Crystal & Symmetry & System & Theory & Remark & Net spin on the atom (in its Voronoi cell) [electrons] \\
\hline
diamond cubic elemental silicon & Fd-3m & substitutional Ag, charge 0, spin 1/2, about Cs symmetry, nucleus: Si with 3 Si at 2.32 to 2.34 Å and 1 Ag at 2.45 Å, 4.0 Å from the atom with the most spin & DD-PBE0 on HSE06 geometries & not the lowest state that a search found; not HSE06's ground state; may be spin-contaminated; sensitive to the k-mesh & 0.196 \\